When O vacancy in the vicinity of the a-In3GaZn2O8/a-Al2O3 interface (at a depth of 0.1 Å in amorphous In3GaZn2O8 from interface 1, with 1 Al, 1 Ga and 1 In nearest neighbors) is calculated with HISS (remark: one site in one model; one charge is only metastable; the glass itself may hold the carrier; a lower structure may be missing; the same calculation in HSE06 missed its lab check), the ε(+2/0) − E_VBM, a-In3GaZn2O8 is 3.62 eV.